Calculated properties

Crystal; Space group; Method; Ferroelectric double-well depth [meV atom⁻¹]; Barrier height ΔE for switching the polarization from +P to −P [meV atom⁻¹]
GeF3; R-3; r2SCAN, an upper bound; 0.0; 0.0
tungsten(VI) oxytetrachloride (WOCl4); I4; r2SCAN+D4; 19.2; 19.2